Computed values

r2SCAN+D3(BJ) predicts that Nb₂Hf₂S₇Te (Cm) has a density of states within about 0.4 eV of the Fermi energy of 0.449 states/eV per atom.